{"compound": "amorphous ternary oxide containing gallium and zinc in a mole ratio of 5 to 1", "system": "O atom (bonded to 3 Ga; 2.51 Å from the defect) at an O vacancy (charge +2; the missing O was bonded to 3 Ga; nearest metals Ga at 2.2 Å, Ga at 2.3 Å, Ga at 2.4 Å, Ga at 2.9 Å and Ga at 3.3 Å)", "method": "HSE06 on r2SCAN geometries", "remark": "such values missed their lab check; a learned potential made the glass", "¹⁷O quadrupolar coupling constant C_Q [MHz]": 6.60}
{"compound": "hydrogenated amorphous silicon carbonitride (a-SiCN:H, 21 at.% H, Si46N32C26H28 cell)", "system": "reaction Si-H + HCl → Si-Cl + H2 of one molecule with one Si-H bond, at one 1.49 Å bond picked for a low transition state and for a low product, with the attacked Si bonded to 1 H, 2 N and 1 C, and the leaving H to 1 Si", "method": "transition-state theory on r2SCAN+rVV10", "remark": "not checked against measurements; the glass is a bond-switching model; no tunnelling or back reaction", "log10(A/s⁻¹) at 25 °C (ZPE term included in A)": 13.1, "log10(A/s⁻¹) at 400 °C (ZPE term included in A)": 13.0, "log10(A/s⁻¹) at 900 °C (ZPE term included in A)": 12.9}
{"compound": "Al(CH3)ClI on η2-CuAl(001) with mixed Al/Cu termination (cell axes ordered b < c < a)", "method": "rev-vdW-DF2", "smallest bond length between Al of the adsorbate and Cu of the surface [angstrom]": 2.38, "d_min(Al_ads-Al_surf) [angstrom]": 3.04, "smallest bond length between Cl of the adsorbate and Al of the surface [angstrom]": 2.35, "smallest bond length between I of the adsorbate and Al of the surface [angstrom]": 2.76, "r(Al–C) within the adsorbate [angstrom]": 1.96, "r(C–H) within the adsorbate [angstrom]": 1.10}
{"compound": "the gas-phase protolysis Ni(CH2CHCH2)2 + HBr → Ni(CH2CHCH2)Br + CH3CHCH2", "method": "transition-state theory with Eckart tunneling on PBE0-D3(BJ)//ωB97X-D3(BJ)", "remark": "the same calculation in ωB97M-V missed its lab check on rates", "log10(k_∞/cm³ molecule⁻¹ s⁻¹) at 100 °C": -14.9, "log10(k_∞/cm³ molecule⁻¹ s⁻¹) at 200 °C": -14.5, "log10(k_∞/cm³ molecule⁻¹ s⁻¹) at 300 °C": -14.2, "log10(k_∞/cm³ molecule⁻¹ s⁻¹) at 400 °C": -14.0}
{"compound": "crystalline SiO2 in the α-cristobalite form, (101) face, with 4.9 F atoms/nm²", "system": "ligand transfer F* + HCOOH → HCOO* + HF, which hands HCOO to a top Si atom (originally bonded to 3 O and 1 F), 1.63 nm² cell", "method": "transition-state theory on HSE06-D3(BJ)//r2SCAN+rVV10", "remark": "r2SCAN+rVV10 missed its lab check on barriers; the products lie above the transition state", "log10 of the rate of passing over the activation barrier in s⁻¹ per available site, gas reactant at 1 Torr, 150 °C": -5.0, "log10 of the rate of passing over the activation barrier in s⁻¹ per available site, gas reactant at 1 Torr, 250 °C": -3.9, "log10 of the rate of passing over the activation barrier in s⁻¹ per available site, gas reactant at 1 Torr, 350 °C": -3.2, "log10 of the rate constant (s⁻¹) from the adsorbed state at 150 °C": 1.6, "log10 of the rate constant (s⁻¹) from the adsorbed state at 250 °C": 3.4, "log10 of the rate constant (s⁻¹) from the adsorbed state at 350 °C": 4.6}
{"compound": "nickel disilicide", "space_group": "Fm-3m, cubic", "system": "diffusion of interstitial Ta", "method": "PBEsol on r2SCAN geometries", "remark": "not checked against measurements; a lower path may be missing", "migration energy for three-dimensional diffusion [eV]": 5.12, "dissolution energy of Ta at the rate-limiting saddle point (reference: bulk tantalum) [eV]": 5.49}
{"compound": "cubic Y2O3", "space_group": "Ia-3", "system": "vanadium (V, which isn't a vacancy) on Y's site, on the Y site with 6 O neighbours at a mean 2.28 Å, net spin 1 μB at charge +1 and 2 μB at charge 0", "method": "DD-r2SCAN + one-dimensional multiphonon theory with HSE06 coupling", "remark": "a real capture probably passes through an excited state; the carrier changes its orbital on the way; from an extrapolated curve; other routes probably dominate; depends on where the coupling is taken; such values missed their lab check badly, and real capture can be far faster", "electron capture cross section by direct multiphonon emission at 300 K for the defect in charge state +1 [cm²]": 3.7e-22}
{"compound": "rutile germanium dioxide", "space_group": "P4_2/mnm, tetragonal", "system": "Zn dopant on a Ge site (Zn_Ge), charge -1, spin 1/2, about D2h symmetry, nucleus: Ge with 6 O at 1.87 to 1.92 Å, 3.42 Å from the atom with the most spin, mean of 4 alike", "method": "HSE06 hybrid DFT", "remark": "the isotropic part lacks core polarization", "⁷³Ge Fermi contact hyperfine interaction [MHz]": 4.70, "b(⁷³Ge) (hyperfine tensor with A∥ = a + 2b) [MHz]": -0.18}
{"compound": "tungsten disilicide", "space_group": "I4/mmm, tetragonal", "system": "diffusion of interstitial S, at the highest saddle for diffusion in three dimensions, S next to 4 Si and 2 W", "method": "r2SCAN meta-GGA", "minimum S-Si distance [angstrom]": 2.10, "minimum S-W distance [angstrom]": 2.51, "S offset from the nearest ideal Si position [angstrom]": 1.54, "S jump distance [angstrom]": 1.75}
{"compound": "polar orthorhombic (Pca21) Hf0.5Zr0.5O2 with Ca on 3.12% of the cation sites, compensating vacancies on 1.56% of the O sites and uncompensated vacancies on 1.56% of the O sites", "system": "stress-free, one quasi-random Zr16Hf15CaO62 cell, single domain, axis 1 the long one and 3 along the polarization as counted from fluorite", "method": "r2SCAN meta-GGA", "remark": "not checked against measurements", "stiffness coefficient C11 [GPa]": 349, "stiffness coefficient C22 [GPa]": 392, "stiffness coefficient C33 [GPa]": 387, "stiffness coefficient C23 [GPa]": 131, "stiffness coefficient C13 [GPa]": 109, "stiffness coefficient C12 [GPa]": 139}
{"compound": "clean Ag(111) surface", "system": "O atom (in OH; bonded to H, and to 3 Ag of the surface) of the adsorbed product of the step H2O → OH* + H* (H2O dissociates at a bond to H), coverage 0.87 per nm²", "method": "RPBE ΔSCF on r2SCAN+rVV10 geometries", "remark": "not checked against measurements; the product may have lower forms", "shift in O 1s core ionisation energy (binding energy plus adsorbate-free surface work function) relative to oxygen attached to 2 H in H2O gas [eV]": -5.49}
{"compound": "gaseous Ge(SMe)4", "system": "name: tetrakis(methanethiolato)germane", "method": "G0W0@ωB97X-D3(BJ)//ωB97X-D3(BJ)", "binding energy of occupied level 1, counted from the highest, with levels of like energy grouped [eV]": 9.0, "binding energy of occupied level 2, counted from the highest, with levels of like energy grouped [eV]": 9.2, "binding energy of occupied level 3, counted from the highest, with levels of like energy grouped [eV]": 10.3, "binding energy of occupied level 4, counted from the highest, with levels of like energy grouped [eV]": 11.0, "binding energy of occupied level 5, counted from the highest, with levels of like energy grouped [eV]": 12.4, "binding energy of occupied level 6, counted from the highest, with levels of like energy grouped [eV]": 12.4}
{"compound": "a 2-atom Fe cluster on bare NiAl(110)", "system": "lowest flat-lying form", "method": "r2SCAN+rVV10", "shortest Fe-Fe distance in the cluster [angstrom]": 2.75, "d_min(Ni_surf) [angstrom]": 2.27, "q_B(cluster) [e]": 0.06, "net Hirshfeld spin moment of the cluster [μB]": 6.6, "adhesion energy relative to the free cluster frozen in its supported geometry (positive = bound) [eV]": 5.79}
{"compound": "amorphous ternary oxide containing indium and gallium in a mole ratio of 1 to 1", "system": "O atom (bonded to 2 In and 1 Ga at 1.85 to 2.13 Å) (the higher in coupling of 2 such), defect-free, quenched sample 8", "method": "LAK on r2SCAN geometries", "remark": "such values missed their lab check; a learned potential made the glass", "¹⁷O quadrupolar coupling constant C_Q [MHz]": 4.68}
{"compound": "anatase titanium dioxide", "system": "Ni dopant on a Ti site (Ni_Ti), charge -1, spin 1/2, about D2d symmetry, nucleus: Ti with 6 O at 1.85 to 1.99 Å, 3.75 Å from the atom with the most spin, mean of 4 alike", "method": "DD-PBE0 on HSE06 geometries", "remark": "not checked against measurements", "⁴⁷Ti QCC [MHz]": -13.7}
{"compound": "amorphous InGaZnO_x (In/Ga/Zn molar ratio 5/1/3)", "system": "O atom (of a hydroxyl; neighbours In at 2.12 Å (which has 5 O), In at 2.25 Å (6 O), In at 2.44 Å (6 O); H at 1.042 Å; 1.04 Å from the defect) at interstitial H (charge +1; as a hydroxyl; nearest metals In at 2.6 Å, In at 2.6 Å, In at 2.7 Å, In at 2.7 Å and In at 2.8 Å)", "method": "r2SCAN meta-GGA", "remark": "not checked against measurements; a learned potential made the glass; without the cell's charged background, about 0.2 eV higher per unit of positive charge; with the core hole its sign may differ", "initial-state O 1s core-level shift (CLS) from the mean O binding energy in the defect-free film [eV]": 0.64, "defect-induced initial-state shift in the O 1s binding energy of the same atom [eV]": 0.78}
{"compound": "cubic gallium phosphide", "system": "vanadium dopant on a Ga site, net spin 2 μB at charge 0 and 3 μB at charge -1", "method": "DD-r2SCAN", "(0/-1) level relative to the valence band maximum [eV]": 1.64, "(0/-1) level's depth below the conduction band minimum [eV]": 0.71}
{"compound": "reaction MoO2(acac)2* → MoO2(acac)* + acac* on Mo(110) precovered with 9.1 O per nm²", "system": "1.75 nm² cell, acac: acetylacetonate", "method": "r2SCAN+rVV10//rev-vdW-DF2", "remark": "the same calculation in rev-vdW-DF2 missed its lab check on clean surfaces' barriers; the barrier may be too high, as the path starts above the reactants' lowest state; DFT didn't follow the whole path", "E_TS − E_IS, with the adsorbed reactant as initial state [eV]": 1.22, "apparent activation energy relative to the gas-phase reactant [eV]": -4.51, "coverage-induced shift of the transition-state energy from its clean-surface value, both relative to the gas phase [eV]": 2.06}
{"compound": "reaction Al(N(CH3)2)3* → Al(N(CH3)2)2* + N(CH3)2* on Al-terminated RuAl(100) precovered with 1.9 chd per nm²", "system": "1.61 nm² cell, chd: 1,3-cyclohexadiene", "method": "rev-vdW-DF2", "remark": "the layer rearranges into a higher form than its reference, and a lower one may exist", "d(Al–N) at the transition state for the bond being cleaved [angstrom]": 3.05, "abs(ν_imag) at the TS, rigid slab [cm⁻¹]": 115, "Q_ads^TS (Bader, net) [e]": -0.43, "ZPE difference between transition state and initial state [eV]": -0.03}
{"compound": "amorphous ternary oxide containing indium and gallium in a mole ratio of 1 to 5", "system": "O atom (neighbours Ga at 1.83 Å (which has 4 O), Ga at 1.92 Å (5 O), Ga at 2.05 Å (5 O)), defect-free, quenched sample 1, 1 eV broadening, energy scale calibrated to ZnO's measured peak", "method": "LAK with a full core hole on r2SCAN geometries", "remark": "not checked against measurements; a learned potential made the glass", "O K-edge absorption cross section at the 1st of 2 peaks [Mb]": 1.17, "σ_peak (O K-edge, 2nd of 2 peaks) [Mb]": 0.60}
{"compound": "amorphous InGaZnO_x (In/Ga/Zn molar ratio 2/1/3)", "system": "O atom (bonded to 1 Ga and 2 Zn; 1.83 Å from the defect) at interstitial H (charge +1; as a hydroxyl; nearest metals Zn at 2.3 Å, Zn at 2.5 Å, Zn at 2.5 Å, Zn at 2.6 Å and Ga at 2.8 Å)", "method": "LAK on r2SCAN geometries", "remark": "such values missed their lab check; a learned potential made the glass", "¹⁷O quadrupolar coupling constant C_Q [MHz]": 4.43}
{"compound": "otherwise hydrogen-saturated 2×1 silicon (001) surface", "system": "band of the Si-B stretch of BH2 bonded to two Si (one mode per cell) at the reacting site after the step BH3(g) → BH2* + H* (at neighbouring atoms of two dimers in one row (bare Si and bare Si)), 2.4 nm² cell", "method": "DFT (PBEsol)", "remark": "the product may have lower forms", "average length of the bonds undergoing the stretching vibration [angstrom]": 1.917}
{"compound": "amorphous In2O3", "system": "O atom (of a hydroxyl; neighbours In at 2.19 Å (which has 5 O), In at 2.31 Å (6 O), In at 2.47 Å (5 O); H at 0.974 Å; 0.97 Å from the defect) at interstitial H (charge +1; as a hydroxyl; nearest metals In at 2.6 Å, In at 2.7 Å, In at 3.1 Å, In at 3.3 Å and In at 3.4 Å)", "method": "LAK on r2SCAN geometries", "remark": "such values missed their lab check; a learned potential made the glass; includes a lasting rearrangement of the glass", "¹⁷O quadrupolar coupling constant C_Q [MHz]": -6.12, "quadrupole asymmetry parameter η": 0.53}
{"compound": "β-Si3N4(0001) with 6.0 F and 6.0 NH per nm²", "system": "etch step (*N)2SiF2 + FNO(g) → (*N)SiF3 + *N(NO) (FNO breaking the Si-N back bond; once the site has reacted with 1 HF; the site also has a dative bond to *NH2), 1.50 nm² cell", "method": "HSE06-D3(BJ)//r2SCAN+rVV10", "remark": "one edge is a state of the slab's back", "calculated E_g of the thin slab before reaction, surface states included [eV]": 5.00, "slab HOMO energy vs. vacuum before the reaction step [eV]": -7.13, "slab conduction band minimum (CBM) including surface states, relative to vacuum, before reaction [eV]": -2.13, "calculated energy gap E_g of the thin slab with its surface states after reaction, before product desorption [eV]": 4.36}
{"compound": "the reactant complex of the gas-phase protolysis Cu(hfac)(vtms) + H2O2 → Cu(vtms)(OOH) + Hhfac", "system": "singlet; Hhfac: hexafluoroacetylacetone (enol), hfac: hexafluoroacetylacetonate, vtms: vinyltrimethylsilane, SiC5H12", "method": "ωB97X-D3(BJ)", "H–O separation for the bond created by the reaction [angstrom]": 1.92, "hydrogen-oxygen bond order from Mayer analysis for the bond that the reaction forms": 0.04}
{"compound": "amorphous In-Zn oxide (In:Zn = 5:1)", "system": "In atom (bonded to 5 O; 3.41 Å from the defect) at interstitial H (charge -1; as a hydroxyl; nearest metals Zn at 2.4 Å, Zn at 2.4 Å, Zn at 2.5 Å, In at 2.5 Å and In at 3.1 Å)", "method": "r2SCAN meta-GGA", "remark": "such values missed their lab check, which had only other elements; a learned potential made the glass; metals trap two of the electrons, and in HSE06 such forms are almost never as stable as charge +1; includes a lasting rearrangement of the glass", "C_Q (e²qQ/h) of ¹¹⁵In [MHz]": -235, "quadrupole asymmetry parameter η": 0.41}
{"compound": "(10-10) surface of AlN, otherwise clean", "system": "reaction Al(CH3)2* + H* → AlCH3* + CH4(g) (elimination from an adsorbed fragment; the group's CH3 leaves with the other site's H) at two bonded surface atoms (Al-H and N-Al(CH3)2), 1.23 nm² cell", "method": "rev-vdW-DF2//r2SCAN+rVV10", "remark": "not checked against measurements; a higher saddle may lie on the way; the forward barrier counts from a state in which a bond has already changed; the saddle covers only a later part of the step; the surface rearranged as it relaxed", "forward activation energy E_a (from the initial state) [eV]": 2.05}
{"compound": "cobalt monosilicide", "space_group": "P2_13, cubic", "system": "free-standing (110) slab, 0.62 nm thick,, 12 atomic layers, both faces Si-terminated and cut 0.58 Å above the next Co/Si layer, with 3.7 H atoms/nm² adsorbed in an ordered layer on the top face, 300 K, current along [001]", "method": "r2SCAN meta-GGA", "remark": "not checked against measurements; magnetic here, unlike the bulk, perhaps spuriously; functionals differ widely on its moments", "Sharvin conductance per unit width with E_F shifted by -0.2 eV [G₀/nm]": 2.21, "Sharvin conductance per unit width with E_F shifted by -0.1 eV [G₀/nm]": 1.58, "Sharvin conductance per unit width with E_F shifted by +0.1 eV [G₀/nm]": 1.50, "Sharvin conductance per unit width with E_F shifted by +0.2 eV [G₀/nm]": 1.98}
{"compound": "bare amorphous Al2O3", "system": "C atom (in C2H5S; bonded to 3 H and C) of reacted EtSH (split into C2H5S (on Al) and H (on O)), coverage 0.90 per nm²", "method": "HSE06 ΔSCF on r2SCAN+rVV10 geometries", "remark": "its lab check passed, but had no case like this; one small patch, and a learned potential made the glass; other products may be lower", "C 1s binding energy (referenced to the vacuum level of the adsorbate-free surface, calibrated to one measured line) [eV]": 289.78}
{"compound": "OsAl", "space_group": "Pm-3m, cubic", "system": "Ca dopant on an Al site (Ca_Al)", "method": "PBEsol on r2SCAN geometries", "remark": "not checked against measurements", "dissolution energy of Ca with elemental bulk Ca and Al as reference states [eV]": 3.59}
{"compound": "rhombohedral bismuth selenide", "space_group": "R-3m, rhombohedral", "system": "interstitial Cl (Cl_i)", "method": "DD-RSH-CAM", "nearest-neighbour distance d_NN of Cl (neighbour: Se), charge +1 [angstrom]": 2.64}
{"compound": "single Al atom adsorbed on the Ni(111) surface at a biaxial tensile strain of 1.5%", "method": "transition-state theory on r2SCAN+rVV10 with RPBE's prefactor", "remark": "not checked against measurements; only a scale, as the barrier is under 3 kT", "single-path hopping rate in the most favorable direction at 100 °C [s⁻¹]": 1.8e+11, "single-path hopping rate in the most favorable direction at 250 °C [s⁻¹]": 4.1e+11, "single-path hopping rate in the most favorable direction at 400 °C [s⁻¹]": 6.4e+11}